Within rev-vdW-DF2, IrF adsorbed on H-precovered Ir(211) with 5.5 H atoms per nm² (1.09 nm² cell) is found to have a Bader charge on the adsorbate (net) of -0.13 e, a work-function difference between the surface with and without the adsorbate of 0.30 eV and a largest harmonic frequency of the adsorbed species of 596 cm⁻¹.
the reaction Ru(EtCp)2* → Ru(cyclo[C(CH2CH2)CHCHCHCH])(EtCp)* + H* on Ru(10-11) was studied in RPBE//rev-vdW-DF2 (remark: this method puts whole depositions too far uphill), where its reaction energy with each species adsorbed separately equals -1.51 eV.
Within r²SCAN, an O atom (bonded to 1 In, 1 Ga and 1 Zn; 2.85 Å from the defect) at an O vacancy holding one H (charge +1; as H on metal; the missing O was bonded to 1 In and 2 Ga; nearest metals Ga at 1.7 Å, In at 2.2 Å, Ga at 2.5 Å, Zn at 3.0 Å and Ga at 3.5 Å) in low-density non-crystalline InGaZnO4 (mass density 5.53 g/cm³) (remark: such values missed their lab check; a learned potential made the glass) is found to have a ¹⁷O NMR quadrupolar coupling parameter C_Q of -4.39 MHz and an electric field gradient asymmetry parameter of 0.67.
Within r²SCAN, a Ga atom (bonded to 5 O; 2.49 Å from the defect) at an O vacancy holding one H (charge +1; as H on metal; the missing O was bonded to 1 In, 1 Ga and 2 Zn; nearest metals Zn at 1.6 Å, In at 2.0 Å, Ga at 2.5 Å, Zn at 3.1 Å and Zn at 3.3 Å) in amorphous In-Ga-Zn oxide (In:Ga:Zn = 1:1:2) (remark: such values missed their lab check; a learned potential made the glass; includes a lasting rearrangement of the glass) is found to have a C_Q (e²qQ/h) of ⁷¹Ga of -27.0 MHz and an electric field gradient asymmetry parameter of 0.54.